Calculated properties

When holes in Ba2Si3O8 [P21] is calculated with HSE06 with spin–orbit coupling (remark: The holes are so heavy that they may hop rather than move in bands, which the calculation assumes), the thermoelectric power (TEP) at 600 K with doping of 1e+18 per cubic centimetre is 767 μV K⁻¹, the thermoelectric power (TEP) at 600 K with doping of 1e+19 per cubic centimetre is 568 μV K⁻¹, the thermoelectric power (TEP) at 600 K with doping of 1e+20 per cubic centimetre is 370 μV K⁻¹ and the thermoelectric power (TEP) at 600 K with doping of 1e+21 per cubic centimetre is 170 μV K⁻¹.